Simulation summary

| formula | space group | method | result |
|---|---|---|---|
| Cr2 Ir1 Rh6 | C2/m | r2SCAN | mean atoms-in-molecules (AIM) charge on Cr 1.00 e; mean atoms-in-molecules (AIM) charge on Rh -0.25 e; mean atoms-in-molecules (AIM) charge on Ir -0.53 e |
| Na2 S6 Sc2 Te1 | C2/m | r2SCAN | mean atoms-in-molecules (AIM) charge on Na 0.87 e; mean atoms-in-molecules (AIM) charge on Sc 1.88 e; mean atoms-in-molecules (AIM) charge on Te 1.34 e; mean atoms-in-molecules (AIM) charge on S -1.14 e |
| Mg2AlB6 | Pbam | r2SCAN | mean atoms-in-molecules (AIM) charge on Mg 1.69 e; mean atoms-in-molecules (AIM) charge on Al 2.29 e; mean atoms-in-molecules (AIM) charge on B -0.95 e |
| C14H38N8NiO12 | P-1 | r²SCAN+rVV10 | mean atoms-in-molecules (AIM) charge on N -0.98 e; mean atoms-in-molecules (AIM) charge on H 0.31 e; mean atoms-in-molecules (AIM) charge on Ni 1.24 e; mean atoms-in-molecules (AIM) charge on C 0.62 e; mean atoms-in-molecules (AIM) charge on O -1.15 e |
| Au5 Cu1 Mg4 | P4/mmm | r2SCAN | mean atoms-in-molecules (AIM) charge on Mg 1.62 e; mean atoms-in-molecules (AIM) charge on Cu 0.29 e; mean atoms-in-molecules (AIM) charge on Au -1.36 e |
| Ge1 Rb1 S5 Ta1 | P-1 | r²SCAN+rVV10 | mean atoms-in-molecules (AIM) charge on Rb 0.85 e; mean atoms-in-molecules (AIM) charge on Ge 1.41 e; mean atoms-in-molecules (AIM) charge on Ta 2.21 e; mean atoms-in-molecules (AIM) charge on S -0.90 e |
| NaBiF4 | P4/mmm | r2SCAN | mean atoms-in-molecules (AIM) charge on Na 0.91 e; mean atoms-in-molecules (AIM) charge on Bi 2.27 e; mean atoms-in-molecules (AIM) charge on F -0.80 e |
| Y3CuSnSe7 | P63 | r2SCAN | mean atoms-in-molecules (AIM) charge on Y 1.98 e; mean atoms-in-molecules (AIM) charge on Cu 0.27 e; mean atoms-in-molecules (AIM) charge on Sn 1.29 e; mean atoms-in-molecules (AIM) charge on Se -1.07 e |
| O24 P6 V4 Zn1 | P-1 | r²SCAN+U | mean atoms-in-molecules (AIM) charge on Zn 1.48 e; mean atoms-in-molecules (AIM) charge on V 2.30 e; mean atoms-in-molecules (AIM) charge on P 3.89 e; mean atoms-in-molecules (AIM) charge on O -1.42 e |
| Fe1 Sc2 | I4/mmm | r2SCAN | mean atoms-in-molecules (AIM) charge on Sc 1.21 e; mean atoms-in-molecules (AIM) charge on Fe -2.42 e |
| Ag1 Au2 Ba2 | C2/m | r2SCAN | mean atoms-in-molecules (AIM) charge on Ba 1.27 e; mean atoms-in-molecules (AIM) charge on Ag -0.46 e; mean atoms-in-molecules (AIM) charge on Au -1.04 e |
| Al3 Cu1 Ge2 Sc2 Y1 | Amm2 | r2SCAN | mean atoms-in-molecules (AIM) charge on Y 1.53 e; mean atoms-in-molecules (AIM) charge on Sc 1.49 e; mean atoms-in-molecules (AIM) charge on Cu -2.23 e; mean atoms-in-molecules (AIM) charge on Al 0.76 e; mean atoms-in-molecules (AIM) charge on Ge -2.29 e |
| Ni1 Rh3 Sb4 Sr2 | P-4m2 | r2SCAN | mean atoms-in-molecules (AIM) charge on Sr 1.41 e; mean atoms-in-molecules (AIM) charge on Ni -0.21 e; mean atoms-in-molecules (AIM) charge on Rh -0.83 e; mean atoms-in-molecules (AIM) charge on Sb -0.03 e |
| Cd3 Ge2 K2 S8 | C2 | r²SCAN+rVV10 | mean atoms-in-molecules (AIM) charge on K 0.82 e; mean atoms-in-molecules (AIM) charge on Cd 0.93 e; mean atoms-in-molecules (AIM) charge on Ge 1.45 e; mean atoms-in-molecules (AIM) charge on S -0.92 e |
| Mg5 Rh6 Zr1 | Cmmm | r2SCAN | mean atoms-in-molecules (AIM) charge on Mg 1.58 e; mean atoms-in-molecules (AIM) charge on Zr 1.63 e; mean atoms-in-molecules (AIM) charge on Rh -1.59 e |
| Ag3 Br12 Ca4 Cs1 | Im-3 | r²SCAN+rVV10 | mean atoms-in-molecules (AIM) charge on Cs 0.84 e; mean atoms-in-molecules (AIM) charge on Ag 0.55 e; mean atoms-in-molecules (AIM) charge on Ca 1.56 e; mean atoms-in-molecules (AIM) charge on Br -0.73 e |
| Ac1 Ce2 Rb3 Te6 | C2/m | r²SCAN+rVV10 | mean atoms-in-molecules (AIM) charge on Rb 0.78 e; mean atoms-in-molecules (AIM) charge on Ce 1.73 e; mean atoms-in-molecules (AIM) charge on Ac 1.92 e; mean atoms-in-molecules (AIM) charge on Te -1.29 e |
| Cu1 H2 O12 Se4 Sr2 | P-1 | r²SCAN+U | mean atoms-in-molecules (AIM) charge on Sr 1.70 e; mean atoms-in-molecules (AIM) charge on Cu 1.23 e; mean atoms-in-molecules (AIM) charge on H 0.63 e; mean atoms-in-molecules (AIM) charge on Se 2.04 e; mean atoms-in-molecules (AIM) charge on O -1.17 e |
| Fe1 N4 Ti6 | Cmcm | r2SCAN | mean atoms-in-molecules (AIM) charge on Fe -1.97 e; mean atoms-in-molecules (AIM) charge on Ti 1.55 e; mean atoms-in-molecules (AIM) charge on N -1.83 e |
| Al2 Ca2 Mg1 | Immm | r2SCAN | mean atoms-in-molecules (AIM) charge on Ca 1.31 e; mean atoms-in-molecules (AIM) charge on Mg 1.17 e; mean atoms-in-molecules (AIM) charge on Al -1.90 e |
| In2 O9 Te3 | Pnma | r2SCAN | mean atoms-in-molecules (AIM) charge on In 2.02 e; mean atoms-in-molecules (AIM) charge on Te 2.41 e; mean atoms-in-molecules (AIM) charge on O -1.25 e |
| Al7 Sn1 Sr2 | P-4m2 | r2SCAN | mean atoms-in-molecules (AIM) charge on Sr 1.37 e; mean atoms-in-molecules (AIM) charge on Al -0.20 e; mean atoms-in-molecules (AIM) charge on Sn -1.34 e |
| Cr1 Mn1 N2 | I-42d | r2SCAN | mean atoms-in-molecules (AIM) charge on Mn 1.33 e; mean atoms-in-molecules (AIM) charge on Cr 1.63 e; mean atoms-in-molecules (AIM) charge on N -1.48 e |
| KAgF3 | Pnma | r2SCAN | mean atoms-in-molecules (AIM) charge on K 0.91 e; mean atoms-in-molecules (AIM) charge on Ag 1.24 e; mean atoms-in-molecules (AIM) charge on F -0.71 e |